{"compound": "K4BeAs2", "space_group": "R-3m", "method": "GAM", "remark": "doubtful: it includes the strain energy of another functional's geometry", "formation energy per atom [eV/atom]": -0.1}
{"compound": "Pb2Sn2S3Se", "space_group": "R-3m, #166", "method": "TPSSh", "theoretical band gap [eV]": 0.2}
{"compound": "magnesite (magnesium carbonate)", "system": "10 GPa", "method": "DFT (PBEsol)", "single-crystal elastic constant C33 [GPa]": 198.9, "single-crystal elastic constant C44 [GPa]": 74.20, "Voigt-Reuss-Hill Poisson ratio ν_VRH": 0.282, "longitudinal wave velocity of the polycrystalline aggregate [km s⁻¹]": 9.094, "S-wave velocity of the polycrystalline material [km s⁻¹]": 5.013, "Debye temperature from elastic constants [K]": 811.8, "lab value": "MgCO3 (R-3c) at ambient pressure: Debye temperature 746.8 K (single crystal, 298 K, from elastic constants, Hill average from single-crystal elastic constants, ultrasonic pulse); MgCO3 (calcite type, R-3c) at ambient pressure: Poisson's ratio 0.251 (298 K, Hill average of single-crystal stiffnesses, ultrasonic pulse), longitudinal speed of sound 8.241 km/s (298 K, Hill average of single-crystal stiffnesses, ultrasonic pulse); MgCO3 (magnesite, R-3c) at ambient pressure: C33 156 GPa, C44 54.8 GPa, transverse speed of sound 4.75 km/s"}
{"compound": "Sr2MnWO6", "space_group": "I4/m, #87", "method": "hybrid DFT (HSE06)", "remark": "not the ground state", "magnetic moment [μ_B/atom]": 0.5}
{"compound": "α-silver gallium oxide", "space_group": "R-3m, #166", "method": "B3LYP", "theoretical Eg (direct) [eV]": 3.763, "lab value": "AgGaO2 (β, cristobalite structure, Pna21): band gap 2.18 eV"}
{"compound": "MgCu2In2S5", "space_group": "Cm", "system": "+1.5% biaxial strain in the (010) plane", "method": "DFT (PBEsol)", "min. optical phonon freq. at Γ (imag. as negative) [cm^-1]": 47.46}
{"compound": "TiHfGe", "space_group": "P4/nmm, #129", "method": "PET-OMat-S (machine-learned potential)", "formation energy per atom [eV/atom]": -0.4}
{"compound": "Fe2Pt3Ni", "space_group": "C2/m, #12", "method": "DFT (r2SCAN)", "electronic density of states near the Fermi level (within about 0.2 eV) [states/eV per atom]": 0.563, "electron spin polarization in an energy window around EF [%]": -54.90, "highest spin moment of any atom [μ_B]": 3.436}
{"compound": "Y2CoGe3", "space_group": "Cm", "method": "DFT (r2SCAN)", "theoretical band gap [eV]": 0.0}
{"compound": "PbGeSi6", "space_group": "R3m, #160", "method": "DFT (PBEsol)", "single-crystal elastic constant C44 [GPa]": 41.86, "Voigt-Reuss-Hill Poisson ratio ν_VRH": 0.251, "longitudinal wave velocity of the polycrystalline aggregate [km s⁻¹]": 5.742, "S-wave velocity of the polycrystalline material [km s⁻¹]": 3.309, "Debye temperature from elastic constants [K]": 388.8}
{"compound": "La6Al2CO", "space_group": "Fm-3m, #225", "method": "TPSS", "electronic density of states near the Fermi level (within about 0.4 eV) [states/eV per atom]": 0.607}
{"compound": "tin tetrachloride", "space_group": "C2/c, #15", "system": "3 GPa", "method": "r²SCAN+D3(BJ)", "remark": "without LO-TO splitting", "highest optical phonon frequency at Γ [cm^-1]": 410}
{"compound": "AlAsSiSe", "space_group": "P3m1", "method": "r²SCAN+D4", "V/N [Å³/atom]": 24}
{"compound": "BaTiAs2O8", "space_group": "C2/m, #12", "method": "GW (G0W0@HSE06)", "theoretical band gap [eV]": 5.6}
{"compound": "AgZnSn", "space_group": "F-43m, #216", "method": "hybrid DFT (HSE06)", "incompressibility [GPa]": 60}
{"compound": "BaCaSi4", "space_group": "P-3m1, #164", "method": "PET-OMat-S (machine-learned potential)", "G_VRH [GPa]": 33.63, "E_VRH [GPa]": 83.24, "single-crystal elastic constant C11 [GPa]": 111.9, "single-crystal elastic constant C12 [GPa]": 43.32, "single-crystal elastic constant C13 [GPa]": 29.50, "single-crystal elastic constant C33 [GPa]": 67.31}
{"compound": "BaMg2As2", "space_group": "Fddd, #70", "method": "r²SCAN0", "remark": "doubtful: it includes the strain energy of another functional's geometry", "structural energy difference relative to the I4/mmm form [meV per atom]": 31.99}
{"compound": "calcium stannate", "space_group": "Imma, #74", "method": "DFT (r2SCAN)", "density [g/cm3]": 5.451, "mean nearest-neighbor separation [Å]": 2.110, "lattice constant a [Å]": 5.649, "unit-cell parameter b [Å]": 7.932, "c-axis lattice parameter [Å]": 5.624, "minimum nearest-neighbour distance for Sn [Å]": 2.051, "lab value": "CaSnO3 (perovskite type, Pnma): density 5.572 g/cm³ (X-ray cell volume)"}
{"compound": "LuSeCl", "space_group": "F-43m, #216", "method": "vdW-DF-C09", "CBM effective mass [m_e]": 0.45}
{"compound": "LiBaP", "space_group": "Cmcm, #63", "method": "DFT (PBEsol)", "remark": "doubtful: differences from other cells or methods may come from unequal k-meshes, smearings or other settings", "mean linear expansion coefficient α at 300 K [ppm/K]": 13.82, "heat-capacity-weighted average of the mode Grüneisen parameters at 300 K": 1.159}
{"compound": "Ru2CoPtNi2Al6", "space_group": "I4mm, #107", "method": "DFT (PBEsol)", "ΔE_mix vs. P4mm RuPtNiAl3 and P4mm RuCoNiAl3 [meV per atom]": -0.037, "Voigt-Reuss-Hill Poisson ratio ν_VRH": 0.281, "longitudinal wave velocity of the polycrystalline aggregate [km s⁻¹]": 6.343, "S-wave velocity of the polycrystalline material [km s⁻¹]": 3.502, "Debye temperature from elastic constants [K]": 499.1}
{"compound": "Ca2CuO3", "space_group": "Immm", "system": "+1.5% uniaxial strain along [001], other dimensions held", "method": "DFT (r2SCAN)", "min. optical phonon freq. at Γ (imag. as negative) [cm^-1]": 161.8}
{"compound": "Sc2InAlN4", "space_group": "C2/m", "system": "-2.4% uniaxial strain along [100]", "method": "B1WC", "theoretical Eg (direct) [eV]": 3.074}
{"compound": "Cu2CoSiS4", "space_group": "Pc, #7", "method": "DFT (PBEsol)", "remark": "not the ground state; without LO-TO splitting", "highest optical phonon frequency at Γ [cm^-1]": 486}
{"compound": "SnGeSi6", "space_group": "Pm, #6", "system": "strained +0.75% in shear between [100] and [001]", "method": "hybrid DFT (HSE06)", "theoretical band gap [eV]": 0.4}
{"compound": "CrCuTe4", "space_group": "P2/m", "method": "DFT (PBEsol)", "formation energy per atom [eV/atom]": -0.1}
{"compound": "Pd2Cu", "space_group": "I4/mmm, #139", "system": "cell parameters taken from Au2Cu", "method": "PBEsol+DMFT", "maximum PM-phase persistent d-shell moment [μ_B]": 0.077, "largest equal-time local magnetic moment of any d shell [μ_B]": 0.628, "mass enhancement m*/m": 1.103}
{"compound": "LaPtNi", "space_group": "Imma, #74", "method": "PET-OMat-S (machine-learned potential)", "G_VRH [GPa]": 38.15, "E_VRH [GPa]": 103.2, "Voigt-Reuss-Hill Poisson ratio ν_VRH": 0.352, "longitudinal wave velocity of the polycrystalline aggregate [km s⁻¹]": 3.771, "S-wave velocity of the polycrystalline material [km s⁻¹]": 1.803, "Debye temperature from elastic constants [K]": 228.2}
{"compound": "silver tetrachlorogallate", "space_group": "I-4, #82", "method": "DFT (LDA)", "remark": "doubtful: it relaxed to a cell whose proportions differ from the given one's by over 8%", "formation energy per atom [eV/atom]": -1.0}
{"compound": "LaZrNi2Ge2", "space_group": "P-3m1", "method": "SevenNet-0 (machine-learned potential)", "G_VRH [GPa]": 34.38, "E_VRH [GPa]": 93.28, "single-crystal elastic constant C11 [GPa]": 178.1, "single-crystal elastic constant C12 [GPa]": 101.6, "single-crystal elastic constant C13 [GPa]": 82.11, "single-crystal elastic constant C33 [GPa]": 119.0}
{"compound": "Cu6S2Se", "space_group": "I4/mmm, #139", "method": "DFT (r2SCAN)", "V/N [Å³/atom]": 15}
{"compound": "MgNb2Rh3", "space_group": "P4/mmm, #123", "method": "OFR2", "remark": "doubtful: it includes the strain energy of another functional's geometry", "formation energy per atom [eV/atom]": -0.4}